DFT results

We ran r²SCAN+rVV10 on Cs2Cd3SiAs4 in C222 and found that its atomic volume is 28 A^3/atom.